At the RPBE on r²SCAN geometries level, the recoil ejection of SiF from the surface of H-covered Si(111) (one H on each first-layer Si) after incorporating 0.9 HF units per nm² of surface (surface-normal impulse toward the vacuum on all of SiF, linked to the slab by 3 Si–Si bonds, its Si located 1.63 Å below the uppermost atom, 1.15 nm² cell at 0 K) (remark: the same calculation in r2SCAN missed its lab check on differences between elements' cohesive energies) shows an energy required to fully detach neutral SiF without re-optimisation of either fragment of 5.67 eV.